{"formula": "Sr2Cu6P5", "sg": "I4/mmm", "xc": "anisotropic Eliashberg theory in r²SCAN", "superconducting temperature by anisotropic Eliashberg theory in r2SCAN, with any correction for spin-orbit coupling [K]": 0.6}
{"formula": "AgRh2", "sg": "No. 164", "xc": "anisotropic Eliashberg theory in r²SCAN", "superconducting temperature by anisotropic Eliashberg theory in r2SCAN, with any correction for spin-orbit coupling [K]": 0.1}
{"formula": "BaPdGe2", "sg": "Cmcm", "xc": "anisotropic Eliashberg theory in r²SCAN", "superconducting temperature by anisotropic Eliashberg theory in r2SCAN, with any correction for spin-orbit coupling [K]": 4.2}
{"formula": "ZrTi2Ni", "sg": "Cmcm", "xc": "anisotropic Eliashberg theory in r²SCAN", "superconducting temperature by anisotropic Eliashberg theory in r2SCAN, with any correction for spin-orbit coupling [K]": 0.0}